Computed values

formula; symmetry; theory; modulus of rigidity (G) [GPa]; modulus of elasticity [GPa]; Poisson's coefficient ν; calculated density [g cm⁻³]; hydrostatic bulk modulus [GPa]; elastic anisotropy index Aᵁ
TaY5N6; C2/m, No. 12; DFT (r2SCAN); 142; 343; 0.20; 7.20; 194; 0.02
Ta6Mn5Co; Immm; DFT (r2SCAN); 120; 310; 0.29; 13.9; 248; 0.22
BaHfAs2O8; C2/m, No. 12; DFT (r2SCAN); 34.1; 84.4; 0.24; 5.17; 43.6; 1.3
Ga3IrBa2; P6_3/mmc, No. 194; DFT (r2SCAN); 26.5; 67.0; 0.26; 7.69; 41.7; 1.5
Mo5B2As; I4/mcm, No. 140; DFT (r2SCAN); 108; 286; 0.32; 9.33; 269; 0.74
AgY3O6; P-1, No. 2; DFT (r2SCAN); 68.1; 177; 0.30; 5.79; 145; 0.62
Tc2P3; C2/m, No. 12; DFT (r2SCAN); 141; 342; 0.21; 6.69; 193; 0.32
AgBSe2; C2/m, No. 12; r2SCAN+rVV10; 7.9; 20.8; 0.31; 4.77; 16.0; 2.1
ordered CaNi2Ge1.5Si0.5; P-4m2, No. 115; DFT (r2SCAN); 46.5; 122; 0.31; 5.90; 109; 0.70
C26H16N8O2; P-1, No. 2; r2SCAN+rVV10; 5.9; 15.7; 0.32; 1.51; 13.0; 5.4
Cr3GaTe6; P3m1, No. 156; r2SCAN+rVV10; 19.4; 51.1; 0.32; 6.04; 46.1; 0.21
Sn3Pd2RhY2La; Amm2, No. 38; DFT (r2SCAN); 41.4; 109; 0.32; 8.20; 101; 0.54
V5W4; P-3m1; DFT (r2SCAN); 46.2; 131; 0.41; 12.7; 245; 1.3
MoZnN2; P6_3mc, No. 186; DFT (r2SCAN); 125; 323; 0.29; 7.49; 253; 1.3
L12 Ni3Fe; Pm-3m, No. 221; DFT (r2SCAN); 105; 270; 0.29; 8.87; 210; 0.87
BiMg3Sb; P2_1/m, No. 11; r2SCAN+rVV10; 18.8; 46.2; 0.23; 4.53; 25.8; 0.49
MnAsO4; Cmmm; r2SCAN+U; 94.1; 238; 0.27; 5.31; 140; 3.7
Hf4ScN4; I4/m, No. 87; DFT (r2SCAN); 139; 346; 0.24; 11.7; 221; 0.07
Zn2Pd7Sr3; R-3m, No. 166; DFT (r2SCAN); 38.0; 101; 0.32; 8.17; 94.7; 0.32
BaNa4Si2Se6; C2, No. 5; r2SCAN+rVV10; 17.2; 42.7; 0.24; 3.73; 27.6; 0.41
Al7Cu5Y; Imm2, No. 44; DFT (r2SCAN); 82.7; 202; 0.22; 5.21; 119; 0.04
RhV2Ta; Ama2, No. 40; DFT (r2SCAN); 112; 288; 0.29; 10.9; 232; 0.40
ZrTa(PO4)3; R3c; DFT (r2SCAN); 41.4; 109; 0.31; 3.67; 75.8; 2.8
ZnTa4B; P4/mcc, No. 124; DFT (r2SCAN); 129; 323; 0.25; 14.7; 215; 0.32